First-principles data

monoclinic NiSi (space group C2/m, #12); DFT-r2SCAN; ρ 6.08 g/cc; formation energy with respect to competing phases 28 meV atom⁻¹; cohesive energy of the solid 5.11 eV atom⁻¹; DOS at the Fermi level 0.29 per eV per atom [experimental value: NiSi (B31 (MnP type), Pnma): density 5.86 g/cm³]
orthorhombic Zn2Ru2O5 (space group Pca2_1, #29); DFT-r2SCAN; ρ 7.01 g/cc; formation energy with respect to competing phases 83 meV atom⁻¹; cohesive energy of the solid 4.55 eV atom⁻¹